Calculated properties

| Crystal | Symmetry | Case | Theory | Remark | Result | measured |
|---|---|---|---|---|---|---|
| AlP | F-43m | keeping the AlAs lattice | DFT-PBE | - | average nearest-neighbor distance 2.482 Å; mean bond length between the P site and its 4 nearest neighbours 2.482 Å | - |
| Mg2ZrTiO6 | P4/mmm | - | SevenNet-0 (machine-learned potential) | - | min. optical phonon freq. at Γ (imag. as negative) -282.0 1/cm | - |
| Ga8SnGeO16 | P-1 | biaxially strained by -3% in the (010) plane | DFT-r2SCAN | - | a-axis lattice constant 5.933 Å; cell parameter along the b axis 6.505 Å; cell parameter along the c axis 7.803 Å; volumetric mass density 5.823 g/cm³; average nearest-neighbor distance 1.851 Å; minimum first-shell distance around Sn 1.964 Å | - |
| hexagonal Y2O3 | P-3m1 | under biaxial strain of +3% in the (11-20) plane, other dimensions fixed | PBE0@PBE | - | calculated bandgap 6.57 eV | unstrained Y2O3 (Ia-3): band gap 5.6 eV (approximate) |
| Pb2ScNbO6 | Pmm2 | - | SevenNet-l3i5 (machine-learned potential) | - | V/N 14.4 Å³/atom | - |
| t-Te | - | - | PET-OMat-S (machine-learned potential) | - | B_0 24 GPa | bulk modulus 23 GPa (298 K, isothermal) |
| La2LuAlO6 | P4/mmm | - | MACE-MPA-0 (machine-learned potential) | without LO-TO splitting | highest Γ-point phonon frequency 764 1/cm | - |
| Nb2Co12P7 | P-6 | - | DFT-PBE | - | largest local magnetic moment (spin contribution) 0.900 μB | - |
| NbMoReWS8 | Pmm2 | - | r2SCAN+rVV10 | doubtful: it includes the strain energy of another functional's geometry | formation energy per atom -0.95 eV per atom | - |
| In2Au2O3S3 | C2 | biaxially strained by -2% in the (100) plane | DFT-PBEsol | - | a-axis lattice constant 13.20 Å; cell parameter along the b axis 3.959 Å; cell parameter along the c axis 8.184 Å; volumetric mass density 7.413 g/cm³; average nearest-neighbor distance 2.080 Å; minimum first-shell distance around O 2.058 Å | - |
| VNbCN | P4/mmm | under biaxial strain of +2.4% in the (001) plane, other dimensions fixed | DFT-PBEsol | - | average nearest-neighbor distance 2.161 Å; minimum first-shell distance around V 2.161 Å; longest V–neighbour distance in the first coordination sphere 2.177 Å | - |
| Pb2CGe | P3m1 | - | DFT-PBEsol | doubtful | average band velocity magnitude at E_F 4.199 10⁵ m/s | - |
| TaWNi6 | P-6m2 | biaxially strained by -1.6% in the (0001) plane | PET-OMat-S (machine-learned potential) | - | V/N 11.8 Å³/atom | - |
| cubic SrTiO3 | - | +1% uniaxial deformation along [001] | PBEsol+U | - | calculated bandgap 2.05 eV | unstrained SrTiO3 (cubic perovskite, Pm-3m): band gap 3.2 eV |
| LiCr2Ga3O8 | R3m | - | PBE+U | - | a-axis lattice constant 5.915 Å; cell parameter along the c axis 14.85 Å | - |
| HfRhSi | P-62m | - | DFT-PBEsol | - | formation energy per atom -1.10 eV per atom | - |